Calculated properties

Calculations on a zirconium monovacancy ($\mathrm{V_{Zr}}$) in m-ZrO$_2$ (charge -3, spin 1/2, about C1 symmetry, nucleus: Zr with 7 O at 2.04 to 2.29 Å, 2.06 Å from the atom with the most spin) with HSE06 hybrid DFT (remark: this charge is never the stable one; the isotropic part is numerically unsure by about 3 MHz; the isotropic part lacks core polarization) yield a ⁹¹Zr hyperfine interaction tensor eigenvalue closest to zero of 8.13 MHz, an intermediate-magnitude principal value of the ⁹¹Zr hyperfine tensor of 12.7 MHz and a largest-magnitude principal value of the ⁹¹Zr hyperfine tensor of 13.2 MHz.
Calculations on the reaction In* + F* + Si(CH3)3(OCH3)(g) → In(OCH3)* + SiF(CH3)3(g) at a top In atom (originally bonded to 6 F) on (01-12) InF$_3$ (cell area 1.17 nm²) with r2SCAN+rVV10 (remark: not checked against measurements) yield a reaction energy of ligand uptake of -0.41 eV.
Calculations on Cr on Si's site in β-Si3N4 [P63/m] (net spin 1 μB at charge +1 and 2 μB at charge 0) with HISS (remark: such values missed their lab check) yield a Franck–Condon relaxation energy in charge state +1 after a vertical transition from charge state 0 of 0.70 eV, a Huang–Rhys factor in charge state +1, starting from the geometry of charge state 0 of 7.8, an effective vibrational energy ħΩ of the charge +1 state along the +1/0 configuration coordinate of 79 meV, a Franck–Condon relaxation energy in charge state 0 after a vertical transition from charge state +1 of 0.78 eV, a Huang–Rhys factor in charge state 0, starting from the geometry of charge state +1 of 8.6 and an effective vibrational energy ħΩ of the charge 0 state along the +1/0 configuration coordinate of 81 meV.
With detailed balance with unit sticking on r2SCAN+rVV10//rev-vdW-DF2, we obtain for CH$_3$F(ads) on Si-terminated MoSi$_2$(112), tetragonal phase (remark: the same calculation in rev-vdW-DF2 missed its lab check on binding energies) a desorption rate constant at 200 °C, log10(k/s⁻¹) of 11.9, a desorption rate constant at 300 °C, log10(k/s⁻¹) of 12.1 and a desorption rate constant at 400 °C, log10(k/s⁻¹) of 12.3.
Calculations on a C atom (in C12H10Mo; bonded to H, 2 C and Mo, and to Ru of the surface) of reacted Mo(C6H6)2 (split into C12H10Mo (on Ru) and 2 × H (on Ru)) on clean (0001) surface of ruthenium (coverage 0.99 × 10¹⁴ cm⁻²) with r2SCAN on r2SCAN+rVV10 geometries (remark: other products may be lower) yield a Q$_{Bader}$ of C (ground state) of -0.22 e, a Bader atomic charge q(C) in the core-hole final state, hole charge counted of -1.25 e and a screening electrons gained by the adsorbate with the core hole (Bader count, which overstates charge transfer) of 0.83.
With HSE06 (partly with r2SCAN force constants) + T-matrix and Boltzmann transport, we obtain for interstitial Mn in C [Fd-3m] (charge +1, no free-carrier scattering, 1e20 defects/cm³) (remark: the same calculation in r2SCAN missed its lab check on dopants that give free carriers; from a small supercell, whose images affect the defect strongly) a reduction in lattice thermal conductivity at 300 K of 86 % and an increase in inverse thermal conductivity at 300 K of 2.4 m K/kW.
Calculations on an O atom (of a hydroxyl; neighbours In at 2.16 Å (which has 5 O), In at 2.18 Å (5 O); H at 0.982 Å; 0.98 Å from the defect) at an O vacancy holding two H (charge +2; as one H on metal and a hydroxyl; the missing O was bonded to 3 In and 1 Ga; nearest metals In at 2.2 Å, In at 2.2 Å, In at 2.3 Å, Ga at 2.4 Å and In at 3.1 Å) in amorphous oxide with a metal composition of In:Ga:Zn = 4:1:1 with r2SCAN ΔSCF (remark: a learned potential made the glass; without the cell's charged background, about 0.2 eV higher per unit of positive charge) yield an oxygen 1s core-level binding energy minus its mean value in the film without defects of 1.24 eV.
Calculations on the aqueous cleavage of the Ge-H bond of GeH(GeH3)2-H (a cluster model of germanium) by HF (3 further explicit waters, etchant at 1 mol/L, direct path with no adduct) with ωB97M-V/SMD//B3LYP-D4 (remark: this method missed its lab check; the change with temperature is unreliable; ωB97M-V's barriers for Ge and SiGe are far above those from measured etch rates) yield a Gibbs free energy barrier at 80 °C (largest rise from the reactants or any preceding minimum) of 154.9 kJ mol⁻¹ and a log₁₀(k$_{TST}$/s⁻¹) per bond (80 °C, [etchant] = 1 M) of -10.0.
With RPBE//rev-vdW-DF2, we obtain for the reaction Al(N(CH3)2)(Me-amd)* → Al(Me-amd)* + N(CH3)2* on Al/Ir-terminated IrAl(110) (Me-amd: N,N'-dimethylacetamidinate) (remark: this method puts whole depositions too far uphill) an energy of reaction with all species adsorbed separately of 0.25 eV.
Calculations on a substrate-free layer, 0.5 nm thick, parallel to the (010) plane of nickel silicide (NiSi) [Pnma] (3 monolayers) with r2SCAN meta-GGA yield a DOS at E$_F$ of 0.357 states/(eV atom).
With TASK on r2SCAN geometries, we obtain for 3C-SiC (F-43m) with P on 0.926% of the C sites (4.5×10²⁰ cm⁻³) (periodic array of neutral dopants, at the undoped r2SCAN lattice, no spin-orbit coupling) (remark: not checked against measurements) a number of delocalised electrons contributed per dopant of 1.
With RPBE ΔSCF on r2SCAN+rVV10 geometries, we obtain for a C atom (in C10H9Ru; bonded to 2 C and Ru, and to Ir of the surface) of the adsorbed product of the step RuCp2 → C10H9Ru* + H* (RuCp2 dissociates at a C-H bond of a ring) on Ir(111)-(2×2) with 0.25 ML of O in fcc sites (coverage 0.98 × 10¹⁴ cm⁻²) (remark: its lab check passed, but had no case like this; the product may have lower forms) a C 1s binding energy (referenced to the Fermi level, calibrated to one measured line) of 283.69 eV.
Calculations on CH$_2$I⁺ formation from gas-phase CH$_2$ClI (e⁻ + CH$_2$ClI → CH$_2$I⁺ + Cl + 2e⁻) with B2GP-PLYP-D3(BJ)//ωB97X-D3(BJ) (remark: this method's mean absolute error is over its lab check's limit) yield a thermochemical reaction threshold ΔE(0 K) of 11.58 eV.
Calculations on the aqueous cleavage of the Si-O bond of Si(CH2SiH3)(OH)2-OSiH3 (a cluster model of a low-k film or a silane's monolayer) by HF2⁻ (extra explicit waters: 3, etchant: 1 M, mechanism: associative) with r2SCAN-D4/SMD//B3LYP-D4 (remark: this method missed its lab check; the change with temperature is unreliable; a lower path may exist) yield a log₁₀(k$_{TST}$/s⁻¹) per bond (80 °C, [etchant] = 1 M) of 2.1.
Calculations on the reaction Si-N + HF → Si-F + H-N of one molecule with one Si-N bond in SiOCN glass (H atomic fraction 11%, model stoichiometry Si$_{40}$O$_{40}$N$_{18}$C$_{10}$H$_{14}$) (for one 1.75 Å Si–N linkage singled out for a low-lying reaction product, its attacked Si joined to 2 O and 2 N and its outgoing N bridging 3 Si at 125° and 126° to the linkage) with rev-vdW-DF2 on r2SCAN+rVV10 geometries (remark: the same calculation in r2SCAN+rVV10 missed its lab check on reaction energies; the glass is a bond-switching model) yield an energy of reaction from the separated gas molecule and glass, negative when energetically favored of -1.43 eV.
Calculations on nitrogen in an interstitial position ($\mathrm{N_{i}}$) in Al$_5$Mo intermetallic [R-3c] with LAK + defect scattering theory (remark: not checked against measurements) yield an orientationally averaged specific residual resistivity (dilute limit) of 20.6 μΩ cm per at.%.